crystal & symmetry & method & bulk modulus [GPa] \\
\hline
Al3NiPt & P3m1, trigonal & DFT (PBEsol) & 151 \\
CoAgSn6 & R-3 & PET-OMat-S (machine-learned potential) & 49 \\
IrCu11 & C2/m, monoclinic & PET-OMat-S (machine-learned potential) & 155 \\
CoAu2Ga2 & P3m1 & DFT (PBEsol) & 133 \\
ZrRhPdCu & Pmmm, orthorhombic & DFT (PBEsol) & 193 \\
Ba2ScBiO6 & Fm-3m & DFT (PBEsol) & 135 \\
TaNiPd & Pmmn, orthorhombic & PET-OMat-S (machine-learned potential) & 200 \\
Mg3HgTeSe3 & Ima2, orthorhombic & PET-OMat-S (machine-learned potential) & 41 \\